Simulation summary

At the vdW-DF3-opt2 level, Sc₃AsTe₂ in #12 shows an energy of formation of -1.31 eV/atom.
At the r2SCANh level, Li₂GeN₂ in #14 shows a net moment of 0.00 μB/atom.
According to r²SCAN, defect chalcopyrite cadmium thiogallate (temperature: 300) has a lattice thermal conductivity along c at 300 K by the Boltzmann equation in r2SCAN of 7.79 W/(m K).
At the r²SCAN level, the (111) surface of BeGeP2 in I-42d (remark: may be polar) shows a surface energy of 1.29 J/m2.
At the r²SCAN level, Zn₂GeSiN₄ in #4 shows an electronic permittivity of 5.11, a lowest optical vibration at Γ of 138 cm⁻¹, a highest vibration at Γ, with the longitudinal shift of 951 cm⁻¹ and a polar coupling factor 1/ε∞ − 1/ε0 of 0.09228.
According to r2SCAN+rVV10, the (101̄) face of Th₄OsBi₃ in #13 has a work function of 3.67 eV.
According to r²SCAN, RbBa2Bi2O7 in I4mm has a spin polarisation of the current, negative for the minority spin of 0.00 %, a lowest plasma frequency of any direction of 0.18 eV, a highest plasma frequency of any direction of 3.08 eV, a resistivity times mean free path of 60.2 10⁻¹⁶ Ω m², a resistivity times mean free path, along the best axis of 40.5 10⁻¹⁶ Ω m² and a root-mean-square Fermi velocity of 5.99 10⁵ m/s.
At the r2SCAN+rVV10 level, CuIn₂AsTe₂ in #8 shows a bulk modulus of 53 GPa.
According to r²SCAN, In2MoO6 in P42/mnm has a shear modulus of 74 GPa and a Young's modulus of 197 GPa.
According to Boltzmann equation in PET-OMat, on a structure that the potential relaxed and DFT didn't, Ac₅Pd₂O₁₂ in #12 (temperature: 300) (remark: without scattering by electrons or spins) has a mean lattice thermal conductivity at 300 K by the Boltzmann equation in a learned potential of 6.09 W/(m K), a lattice thermal conductivity in its best direction at 300 K by the Boltzmann equation in a learned potential of 8.55 W/(m K), a lattice thermal conductivity in its worst direction at 300 K by the Boltzmann equation in a learned potential of 4.19 W/(m K), a ratio of the best direction's lattice thermal conductivity to the worst's at 300 K by the Boltzmann equation in a learned potential of 2.04, a mean lattice thermal conductivity with one isotope of each element at 300 K by the Boltzmann equation in a learned potential of 6.17 W/(m K) and a lattice thermal conductivity along a at 300 K by the Boltzmann equation in a learned potential of 5.37 W/(m K).
At the r²SCAN level, the (011̄1) face of yttrium oxyselenide in #164 shows an ionization energy of 4.92 eV.
At the r2SCAN+U level, Cu₂VO₃(AsO₄) in #8 shows a bulk modulus of 100 GPa.
According to r2SCAN+rVV10, the (110) face of BaTeS₃ in #62 has a surface energy of 0.41 J/m2.
According to r2SCANh, AgGaTeS in #9 has a static permittivity of 10.2.
According to r²SCAN, Cr₃MnGa₂ in #99 (remark: the magnetic order is undecided) has a largest atomic moment of 3.47 μB, a magnetisation of 0.07 T and a size of the spin polarisation at Fermi level of 12 %.
According to r²SCAN, RbLaF₄ in #62 has a shear modulus of 26 GPa and a Young's modulus of 67 GPa.
At the r2SCAN, harmonic level, ScZn2Ge in P4/mmm shows a top of the phonon spectrum by r2SCAN of 285 cm⁻¹, a lowest phonon among the waves that double the cell (negative if imaginary) by r2SCAN of 34 cm⁻¹, a ratio of the lowest phonon gap's upper edge to its lower (1 if there is no gap) by r2SCAN of 1.2, a root-mean-square displacement of Ge along one axis at 0 K by r2SCAN of 0.0426 Å, a mean frequency of Ge's vibrations by r2SCAN of 145 cm⁻¹ and a mean force constant of Ge by r2SCAN of 101 N/m.
According to r²SCAN, HfTi₅N₆ in #12 has a net moment of 0.00 μB/atom.
According to r2SCAN+rVV10, Pb2TeSe in R-3m has a lattice thermal conductivity in its best direction at 300 K by the Boltzmann equation in r2SCAN of 1.26 W/(m K).
At the r²SCAN level, the (112̄0) face of CdZnTeS in #160 shows a surface energy of 0.35 J/m2.
At the r²SCAN level, Zn₂GeTe₄ in #121 shows a shear modulus of 19 GPa and a Young's modulus of 48 GPa.
At the r2SCAN with independent particles and HSE06's gap level, Cd2Sn2AsP3 in C2 shows a spread of the onset of absorption between polarisations of 0.13 eV, an electronic permittivity by independent particles of 10.55, a limiting solar efficiency of a film 500 nm thick of 27.5 % and an absorption coefficient at 589 nm of 8.88 per μm.
According to r2SCAN+U, Li₄Mn₃Ti₅O₁₆ in #8 has an energy of formation of -2.77 eV/atom.
At the AMSET without the carriers' screening of phonons (r2SCAN's bands fitted to HSE06's, with spin-orbit coupling) level, cubic spinel zinc indate shows a mobility of electrons at 600 K by AMSET of 52 cm²/(V s), a peak power factor with electrons at 600 K by AMSET of 2.3 μW/(cm K²), a Seebeck coefficient with 10¹⁹ electrons per cm³ at 600 K by AMSET of -185 μV/K, a peak figure of merit with electrons at 600 K for an assumed lattice of 0.12, a mobility of electrons at 600 K by AMSET along the second-best axis of 52 cm²/(V s) and a rate at which polar phonons scatter electrons in the pure crystal at 600 K of 132.8 per ps.
According to r2SCAN+U with the gap of HSE06, with independent particles, V2SiO5 in Fddd has a film's extinction coefficient k at 193 nm of 0.50 and a film's refractive index n at 193 nm of 2.04.
According to r²SCAN, CeTa₂O₆ in #123 has a density of 7.98 g/cm³, an energy above competing phases of 41 meV/atom, a cohesive energy of 7.36 eV/atom and a states at Fermi level of 0.60 per eV per atom.
According to r2SCAN+rVV10, Ni₈Ge in #139 has a net moment of 0.45 μB/atom.
At the r²SCAN level, SrCaCoN₂ in #12 shows a free path beyond which half of the heat is carried at 300 K by the Boltzmann equation in r2SCAN of 19.1 nm and a share of the heat-carrying phonons' scattering that is by four-phonon collisions at 300 K by the Boltzmann equation in r2SCAN of 6.7 %.
According to r²SCAN, Ca3In in P63/m has a volume of 34.4 Å³/atom.
According to Boltzmann equation in r2SCAN, europium dibromide in #225 has a mean width of the phonons, as a share of their frequency, at 300 K by the Boltzmann equation in r2SCAN of 8.77 %.
At the r2SCAN with independent particles and HSE06's gap, where absorption reaches 1 per μm level, Pb₃(BO₃)₂ in #2 (remark: by direct transitions alone, 0.14 eV above the indirect gap) shows a photon energy at which absorption reaches 1 per μm of 3.40 eV.
According to GGA-PBEsol, Sc₄PSe₃ in #65 has a density of 4.81 g/cm³, an energy above competing phases of 8 meV/atom and a states at Fermi level of 0.47 per eV per atom.